Relaxed structures from a DFT study of the aqueous oxidation of the Si-Ge bond of Si(OH)F2-GeH3 (a cluster model of SiGe) by HO2⁻; 3 further explicit waters, multistep oxidation

They can include metastable forms and fragments. Learned potentials proposed many of the starting structures.

The reactants' complex (2 F, 1 Ge, 11 H, 6 O and 1 Si atoms, charge -1, singlet), relaxed in B3LYP-D4 in a continuum of water:
21
pbc="F F F"
O 0.36 -0.932 -0.689
Si 1.048 0.346 -1.303
F 2.655 0.364 -1.012
F 1.034 0.296 -2.936
Ge 0.169 2.458 -0.649
O 1.393 -0.324 2.259
O 1.037 -1.629 1.749
O -1.094 0.71 2.537
O -2.083 -0.642 0.387
O -0.131 -3.185 -2.083
H -2.619 -0.1 -0.211
H 0.752 3.596 -1.512
H -1.364 2.464 -0.81
H 0.5 2.751 0.827
H 0.805 -1.421 0.79
H -1.527 0.272 1.758
H -1.022 1.644 2.284
H 0.501 0.094 2.421
H -1.209 -0.757 -0.079
H 0.715 -3.65 -2.151
H 0.08 -2.354 -1.578

The products' complex (2 F, 1 Ge, 11 H, 6 O and 1 Si atoms, charge -1, singlet), relaxed in B3LYP-D4 in a continuum of water:
21
pbc="F F F"
O -0.592 1.744 -2.355
Si 0.206 0.991 -1.089
F -0.535 -0.526 -1.515
F 0.983 2.492 -0.74
Ge -0.53 2.227 1.687
O -0.499 0.921 0.419
O 2.118 -1.882 0.512
O 1.701 0.244 -1.309
O -0.446 -1.548 1.68
O -1.601 -2.829 -0.571
H -1.175 1.147 -2.845
H -1.443 1.634 2.771
H 0.898 2.446 2.209
H -1.132 3.496 1.066
H 1.268 -1.837 1.003
H 2.024 -1.176 -0.163
H 2.443 0.851 -1.174
H -0.91 -2.134 1.046
H -0.505 -0.662 1.252
H -1.218 -2.034 -1
H -1.055 -3.566 -0.884

An intermediate (2 F, 1 Ge, 11 H, 6 O and 1 Si atoms, charge -1, singlet), relaxed in B3LYP-D4 in a continuum of water:
21
pbc="F F F"
O 0.404 1.159 -1.752
Si 1.098 -0.35 -1.656
F 0.926 -0.568 -3.353
F 2.743 -0.315 -1.837
Ge -0.126 -2.418 -1.409
O 2.065 0.655 0.752
O 1.253 -0.401 0.136
O -0.607 -0.878 2.061
O 0.039 2.474 0.672
O -2.045 1.417 2.027
H 0.245 1.64 -0.912
H 0.568 -3.548 -2.214
H -1.539 -2.278 -2.032
H -0.34 -2.984 0.015
H 0.052 -0.744 1.331
H -1.618 0.52 2.05
H -1.059 -1.703 1.828
H 1.401 1.381 0.864
H 0.131 3.431 0.79
H -2.824 1.315 1.461
H -0.77 2.195 1.176

An intermediate (2 F, 1 Ge, 11 H, 6 O and 1 Si atoms, charge -1, singlet), relaxed in B3LYP-D4 in a continuum of water:
21
pbc="F F F"
O -2.002 -2.265 1.558
Si -0.997 -1.001 1.104
F -1.653 -1.125 -0.579
F -0.401 -0.894 2.702
Ge -1.715 1.282 1.073
O -0.332 -0.657 -2.83
O 0.956 -0.977 -2.262
O 1.931 1.415 -1.606
O 2.319 0.707 1.005
O 0.549 -1.351 0.541
H -2.546 -2.6 0.83
H -3.243 1.422 0.853
H -1.058 2.056 -0.099
H -1.39 2.09 2.355
H 1.346 -0.071 -2.077
H -0.927 -0.787 -2.05
H 2.782 1.632 -2.016
H 1.899 1.31 1.638
H 2.132 1.26 -0.647
H 1.703 -0.064 0.942
H 0.647 -1.382 -0.434
